We ran LDA on 2H-copper(I) gallium oxide (P6_3/mmc, #194) (remark: doubtful: it includes the strain energy of another functional's geometry) and found that its E − E(P3m1) is -320.5 meV per atom. We ran PBE+D3(BJ) on B1 carborundum (remark: doubtful: it includes the strain energy of another functional's geometry) and found that its E − E(P3m1) is 665.2 meV per atom. We ran MACE-MPA-0 (machine-learned potential) on CoO2Zn (R-3m, #166) (initially C2/m) and found that its E − E(P3m1) is 89.74 meV per atom. When TaTi (R-3m, #166) is calculated with PET-MAD-S 1.6 (machine-learned potential), the E − E(P3m1) is -21.49 meV per atom. When NiRu (Pm-3m, #221) is calculated with revTPSS (remark: doubtful: it includes the strain energy of another functional's geometry), the E − E(P3m1) is 97.98 meV per atom. When CsCl-type titanium monoaluminide is calculated with TPSS (remark: doubtful: it includes the strain energy of another functional's geometry), the E − E(P3m1) is -183.8 meV per atom. When CuIn (R-3m, #166) is calculated with LDA (remark: doubtful: it includes the strain energy of another functional's geometry), the E − E(P3m1) is -47.23 meV per atom. We ran PBE+D3(BJ) on zinc-blende ZnS (remark: doubtful: it includes the strain energy of another functional's geometry) and found that its E − E(P3m1) is -1.06 meV per atom. When NaNbO2 (R-3m) is calculated with optB88-vdW (remark: doubtful: it includes the strain energy of another functional's geometry), the E − E(P3m1) is -376.2 meV per atom. When bismuth scandium oxide (Pm-3m, #221) is calculated with PBEsol (remark: doubtful), the E − E(P3m1) is 155.4 meV per atom. When ReRu (R-3m, #166) is calculated with LDA (remark: doubtful: it includes the strain energy of another functional's geometry), the E − E(P3m1) is 118.2 meV per atom. When GeSn (P6_3mc, #186) is calculated with GFN1-xTB (tight binding), the E − E(P3m1) is -40.62 meV per atom.